First-principles data

Task: estimate the PBEsol result for HfW₃N₄ [Cmmm] (remark: doubtful: it includes the strain energy of another functional's geometry).
Answer: formation energy -0.47 eV per atom

Q: What does PBE+D3(BJ) give for ordered In₀.₅Ga₀.₅Te [P6̄m2]?
A: The formation energy is -0.27 eV per atom.

Task: estimate the LDA result for spinel Sn3N4 [Fd-3m] (remark: doubtful: it includes the strain energy of another functional's geometry).
Answer: formation energy -0.11 eV per atom

Task: estimate the LDA result for TiNbO₄ [Cmmm] (remark: doubtful: it includes the strain energy of another functional's geometry).
Answer: formation energy -3.12 eV per atom

Q: What does PET-OMat-S (machine-learned potential) give for MnFe₂PdNi₈ [P4mm]?
A: The formation energy is -0.09 eV per atom.

Task: estimate the SevenNet-0 (machine-learned potential) result for TlAs [Pm3̄m].
Answer: formation energy 0.30 eV per atom

Q: What does PBE give for VZrCN [R3m]?
A: The formation energy is -0.98 eV per atom.

Task: estimate the LDA result for TiMoS₃Se [P3m1] (remark: doubtful: it includes the strain energy of another functional's geometry).
Answer: formation energy -1.12 eV per atom

Q: What does PET-OMAD-S (machine-learned potential) give for Li3PS2Se2 [P-42m] (Cmm2 order with 57% unlike pairs) (remark: doubtful: the cells may differ in a second way, such as a distortion that only some of them made, so their differences needn't come from the stated change)?
A: The formation energy is -0.84 eV per atom.

Q: What does PET-OMat-S+D3(BJ) (machine-learned potential) give for ordered GaTe₀.₂₅Se₀.₅S₀.₂₅ [P3m1]?
A: The formation energy is -0.50 eV per atom.

Q: What does PBE+rVV10L give for HfW3O8 [C2/m] (remark: doubtful: it includes the strain energy of another functional's geometry)?
A: The formation energy is -2.22 eV per atom.

Q: What does r2SCAN+D3(BJ) give for Ga2PAs [P3m1]?
A: The formation energy is -0.45 eV per atom.

Task: estimate the LDA result for AlB₂Sb₃ [Fmm2].
Answer: formation energy 0.82 eV per atom

Task: estimate the PBE+D3 result for AlBNP [R3m].
Answer: formation energy -0.79 eV per atom

Q: What does PBE+SOC give for RbGeBr₂I [P4/mmm]?
A: The formation energy is -1.06 eV per atom.

Q: What does PBE give for ordered RuNiSi₀.₅Ge₁.₅ [Pm]?
A: The formation energy is -0.31 eV per atom.

Task: estimate the PBE result for Ge2SbGaTe5 [P3m1] (remark: doubtful: it includes the strain energy of another functional's geometry).
Answer: formation energy -0.11 eV per atom

Task: estimate the PET-OMat-S (machine-learned potential) result for ordered PbS₀.₂₅Se₀.₅Te₀.₂₅ [Pmmm].
Answer: formation energy -0.51 eV per atom

Q: What does r2SCAN+D3(BJ)-ATM give for Si₂CO₆ [C222]?
A: The formation energy is -2.25 eV per atom.

Task: estimate the rev-vdW-DF2 result for Mn₅FeSn₂ [Amm2] (remark: doubtful: it includes the strain energy of another functional's geometry).
Answer: formation energy 0.10 eV per atom

Q: What does PBE give for PdSn [Pm-3m] (remark: doubtful: it includes the strain energy of another functional's geometry)?
A: The formation energy is -0.33 eV per atom.

Q: What does PBEsol give for Ti₂BSn [P6₃/mmc]?
A: The formation energy is -0.57 eV per atom.

Task: estimate the PBE result for ScLuTa₂O₈ [P2].
Answer: formation energy -3.21 eV per atom

Task: estimate the r2SCAN result for cubic CaNbO₃.
Answer: formation energy -2.97 eV per atom

Q: What does PBE+D3(BJ) give for Hg₂BeTe₃ [P3m1]?
A: The formation energy is -0.09 eV per atom.

Q: What does r2SCAN give for GaAlSb2 [Cm] (Cm order with 39% unlike pairs)?
A: The formation energy is -0.24 eV per atom.

Q: What does MACE-MPA-0 (machine-learned potential) give for ordered Ba₀.₅Sr₀.₅TiO₃ [P4/mmm]?
A: The formation energy is -3.26 eV per atom.

Q: What does PBEsol give for Na₂NbOsO₆ [R3̄]?
A: The formation energy is -1.96 eV per atom.

Task: estimate the PET-OMat-S (machine-learned potential) result for chalcopyrite silver gallium selenide.
Answer: formation energy -0.45 eV per atom
In the lab, it shows a formation enthalpy of -239.4 kJ/mol, or -0.6203 eV/atom (298 K, EMF).

Task: estimate the SevenNet-l3i5 (machine-learned potential) result for NaLiNbS₂ [P3m1] (remark: doubtful: it includes the strain energy of another functional's geometry).
Answer: formation energy -0.85 eV per atom

Task: estimate the PET-OMAD-S (machine-learned potential) result for ordered SbCl₀.₅Br₂.₅ [Amm2] (remark: doubtful: it includes the strain energy of another functional's geometry).
Answer: formation energy -0.72 eV per atom

Task: estimate the SCAN result for Li3Os3PdO8 [R-3m] (remark: doubtful: it includes the strain energy of another functional's geometry).
Answer: formation energy -1.02 eV per atom